Simulation summary

RPBE//rev-vdW-DF2 gives the reaction Sc(acac)3(g) + 6 AlH3(N(CH3)3)(g) → Al3Sc(s) + 3 AlH2(acac)(g) + 6 N(CH3)3(g) + 6 H2(g) (acac: acetylacetonate) (remark: this method missed its lab check, putting depositions too far uphill) a reaction energy without zero-point or thermal corrections of -0.49 eV, a reaction free energy at 200 °C with each gas at 1 bar of -5.76 eV, a reaction free energy at 300 °C with each gas at 1 bar of -6.77 eV and a reaction free energy at 400 °C with each gas at 1 bar of -7.78 eV.
DFT-r2SCAN gives an In atom (neighbours O at 2.08, 2.09, 2.14, 2.15 and 2.46 Å; H at 2.02 Å; nearest metal In at 3.16 Å; 2.02 Å from the defect) at an O vacancy holding one H (charge 0; as H on metal; the missing O was bonded to 3 In; nearest metals In at 2.0 Å, In at 2.3 Å, In at 2.5 Å, In at 3.0 Å and In at 3.5 Å) in amorphous InGaZnO_x (In/Ga/Zn molar ratio 3/2/1) (remark: a learned potential made the glass; it may ionize in a larger cell; this form is never the stable one in HSE06) a spin-up minus spin-down s-electron count in the atomic PAW sphere of 0.008 electrons, an α minus β p-electron population in the atom's PAW sphere of 0.015 electrons and a d-projected spin population within the atomic PAW sphere of 0.005 electrons.
DFT-r2SCAN gives an O atom (bonded to 2 In, 1 Ga and 1 Zn; 3.66 Å from the defect) at an O vacancy (charge 0; the missing O was bonded to 2 In and 1 Ga; nearest metals In at 1.7 Å, In at 1.8 Å, Ga at 2.4 Å, Ga at 3.5 Å and In at 3.7 Å) in non-crystalline InGaZnO4 formed by cooling at 270 kelvin per picosecond (remark: not checked against measurements; a learned potential made the glass; includes a lasting rearrangement of the glass; with the core hole its sign may differ) an initial-state chemical shift of the O 1s binding energy from its mean in the defect-free film of 0.14 eV and an initial-state oxygen 1s core-electron binding energy minus that of the same atom without the defect of -0.11 eV.
detailed balance with unit sticking on rev-vdW-DF2 gives SiH3CH3 adsorbed on the Si-terminated HfSi(210) surface (b < c < a) (remark: this method missed its lab check on binding energies) a common logarithm of the desorption rate coefficient k_des in s⁻¹ at 200 °C of 3.7, a common logarithm of the desorption rate coefficient k_des in s⁻¹ at 300 °C of 5.9 and a common logarithm of the desorption rate coefficient k_des in s⁻¹ at 400 °C of 7.5.
ωB97M-V//ωB97X-D3(BJ) gives gaseous Nb(NtBu)F (name: (tert-butylimido)fluoroniobium) (remark: a ground state's spin is unsure) a Nb 4d contribution to the orbital occupied by the extra electron at the optimized anion geometry of 71 %, a Nb 5s contribution to the orbital occupied by the extra electron at the optimized anion geometry of 20 %, a proportion of the additional electron's orbital in the relaxed negative ion not described by the free atoms' occupied shells of 6 % and a root-mean-square radius of the excess electron's orbital at the optimized anion geometry of 1.6 Å.
r2SCAN ΔSCF on r2SCAN+rVV10 geometries predicts that an F atom (bonded to Si, and to Al of the surface; one of 2 alike) of intact adsorbed SiF4 on bare (110) face of RuAl (adsorbed at an areal density of 1.00/nm²) (remark: its lab check passed, but had no case like this; partly dissociated, with a bond stretched by over 18%; at best metastable, as a reacted form is lower) has an E_B(F 1s) (E_F = 0, calibrated to one experimental line) of 684.83 eV.
ωB97M-V/C-PCM//B3LYP-D4 with no outer waters and a literature proton hydration energy gives the reaction [Sr(OH)(H2O)7]⁺(aq) ⇌ [Sr(OH)2(H2O)6](aq) + H⁺(aq) (remark: the same calculation in ωB97M-V/SMD missed its lab check) an acid ionization constant (pK_a) at 25 °C of 17.7.
DFT-r2SCAN gives O bound to the C vacancy in hexagonal WC (P-6m2, #187) (O coordinated by 6 W and 8 C) (remark: not checked against measurements) a ZPE-uncorrected E_bind(O_i–vacancy) with attraction taken as positive of 6.69 eV and an E_bind(O_i–vacancy) incl. ZPE (attraction positive) of 6.74 eV.
RPBE predicts that a S(Ni) center in cubic NiSi2 (Fm-3m, #225) (remark: not checked against measurements) has a triply degenerate eigenvalue of the elastic dipole tensor (> 0 for dilatation of the crystal) of 11.1 eV.
r2SCAN-D4//ωB97X-D3(BJ) gives the gas-phase dissociative electron attachment e⁻ + TiMeCl → TiCl + CH3⁻ (remark: not checked against measurements) a thermodynamic threshold energy at 0 K of 2.69 eV.
ωB97M-V//ωB97X-D3(BJ) gives gaseous CF3CF2CHCH (remark: not checked against measurements) an AIE (cation rearranges) of 8.30 eV.
DFT-r2SCAN predicts that the v(Si)–S(O) complex in α-quartz SiO2 (q = 0) (remark: such values missed their lab check) has an initial-state chemical shift of the silicon 2p binding energy for one atom 3.1 Å from the centre of the defect, referenced to the perfect lattice of 0.42 eV, an initial-state chemical shift of the silicon 2p binding energy for one atom 3.3 Å from the centre of the defect, referenced to the perfect lattice of 0.63 eV, an initial-state chemical shift of the oxygen 1s binding energy for one atom 3.3 Å from the centre of the defect, referenced to the perfect lattice of -0.45 eV, an initial-state chemical shift of the silicon 2p binding energy for one atom 3.4 Å from the centre of the defect, referenced to the perfect lattice of -0.12 eV, an oxygen 1s initial-state core-level shift (CLS) in binding energy with respect to the pristine crystal, for the one atom with the lower value among 2 inequivalent types 3.5 Å from the center of the defect of 0.18 eV and an initial-state chemical shift of the oxygen 1s binding energy, referenced to the perfect lattice, for the atom with the higher value of 2 distinct kinds lying 3.5 Å from the centre of the defect of 0.32 eV.
HSE06-D3(BJ)//r2SCAN+rVV10 gives the reaction Al(acac)* + F* + Hacac(g) → Al(acac)2* + HF(g) at the added Al atom (originally bonded to 5 F) on α-AlF3(01-12) decorated with a single added AlF3 unit (in-plane supercell area: 1.92 nm2) (remark: not checked against measurements; a state may be metastable) a ligand uptake energy (negative = exothermic) of -0.76 eV.
PBEsol on r2SCAN+rVV10 geometries predicts that an isolated slab with 8 metal-atom layers built from bulk ferroelectric Pca21 Hf0.5Zr0.5O2 in the (011) orientation (polar axis c, Hf and Zr in alternate planes, in-plane lattice relaxed, with areas as cut, with 1 × (OH⁻ added on the positive face and H⁺ added on the negative face) per 37 Å² cell) (remark: not checked against measurements; rough, as the bare film leaves this phase) has a reaction energy ΔE per +/− charge pair deposited on the surfaces of the adsorbate-free slab, with H2O as reactant (negative if downhill) of 0.498 eV.
HSE06 on r2SCAN+rVV10 geometries gives polar orthorhombic (Pca21) HfO2 with Ta on 12.5% of the cation sites and compensating vacancies on 3.12% of the cation sites (stress-free, one quasi-random Hf27Ta4O64 cell, lowest unconstrained path found for polarization reversal in 32 formula units) (remark: not checked against measurements) a switching barrier E_b of 44.5 meV per formula unit.
DFT-PBEsol gives IrAl (CsCl prototype), Σ3 (111)[1-10] symmetric tilt grain boundary, Ti on Al site (one solute per 0.62 nm² of boundary area) (remark: not checked against measurements) a ΔE_seg for the lowest-energy segregation site, bulk IrAl substitutional reference (negative = attractive) of -0.85 eV.
r2SCAN-D4//ωB97X-D3(BJ) predicts that the gas-phase dissociation MoOBr → MoO + Br (remark: not checked against measurements) has a ΔE_diss(0 K) of 4.12 eV.
DFT-r2SCAN gives C on Si's site in beta-Si3N4 (P63/m) (charge -2, C1 symmetry, local vibrational mode: the 2nd highest of 2 found about its light atoms, in a phonon gap) (remark: its lab check passed, but had no case like this; the defect has a further local mode, which wasn't calculated; may lie within the host's longitudinal optical band) a vibrational frequency in the harmonic approximation of 766 cm-1 and a harmonic frequency with ¹³C substituted for ¹²C at the defect C atom of 759 cm-1.
DFT-HSE06 predicts that a La(Al) center in sapphire (Al2O3) (charge +1, spin 1/2, about C1 symmetry, nucleus: Al with 6 O at 1.78 to 2.05 Å, 2.01 Å from the atom with the most spin) (remark: the isotropic part lacks core polarization) has a ²⁷Al Fermi contact coupling A_iso of -12.3 MHz and a ²⁷Al anisotropic hyperfine constant b (A∥ = a + 2b) of 0.62 MHz.
rev-vdW-DF2 predicts that SiF4* → SiF3* + F* on Mo(321) precovered with 16.2 Si/nm² (periodic surface cell of 1.11 square nanometres) (remark: this method missed its lab check on clean surfaces' barriers; the surface itself rearranges) has a reverse barrier referenced to the products adsorbed separately of 1.40 eV.
PBE0-D3(BJ) on r2SCAN+rVV10 geometries predicts that one Ne atom in amorphous SiOCN with 11% H (modelled as Si40O40N18C10H14) (at one cell's lowest site, centred 2.88 Å from the nearest atom of the undisturbed glass, closest contact Ne to H 2.87 Å) (remark: not checked against measurements; the glass is a bond-switching model) has a solution energy (relative to the free gas, negative if bound) of -0.08 eV.
r2SCAN-D4//PBE0-D3(BJ) predicts that the gas-phase reaction BiCl3 + HF → BiFCl2 + HCl (remark: not checked against measurements; the saddle lies below the separated products; the barrier from the reactants' complex may be much higher) has a ΔH‡ (298 K), one step, relative to separated reactants of 19.4 kJ/mol.
r2SCAN-D4//ωB97X-D3(BJ) gives the gas-phase dissociative ionization e⁻ + Ir(PF3) → Ir + PF3⁺ + 2 e⁻ (remark: not checked against measurements; includes a large, rough spin-orbit shift) a thermodynamic threshold energy at 0 K of 13.85 eV.
optB86b-vdW gives a bilayer of MoSSe (S-Mo-Se from the bottom) on WSe2 in AbA AcA stacking (sites labeled bottom to top, uppercase for anions and lowercase for cations, strained to the same lattice parameter) (remark: not checked against measurements; sensitive to the choice of valence shells) a relative stacking energy (AbA BaB set to zero) of 72.52 meV per unit cell and an interlayer gap Δz between the interfacial atomic planes of 3.672 Å.